Calculated properties

A C substitutional on Al (CAl) in ordered In0.5Al0.5P [P-4m2, tetragonal] was studied in r2SCAN with HSE06 band edges (remark: this method missed its lab check), where its highest stable charge state equals 1 e and its minimum stable charge state equals -1 e.

An Au interstitial defect (Au_i) in stibnite antimony trisulfide was studied in hybrid DFT (HSE06) (remark: a lower state may be missing; a charge may not be stable; this method missed its lab check), where its highest stable charge state equals 3 e.